We ran DFT (PBEsol) on B1 ScSe(110) surface (15.3 Å thick layer) and found that its E_surf is 0.9 J/m2.

When K2CdSiTe4(100) surface [I-42m] (4.2 Å thick layer) is calculated with r2SCAN meta-GGA, the E_surf is 0.2 J/m2.

We ran r2SCAN meta-GGA on In3AlN3P(11-20) surface [P3m1] (5.3 Å thick layer) and found that its mean NN distance is 2.059 Å, its slab thickness between the outermost nuclei is 4.779 Å and its minimum distance between any two atoms is 1.791 Å.

We ran DFT (PBEsol) on TiPt2(010) surface [Immm] (7.5 Å thick layer) and found that its WF is 4.6 eV.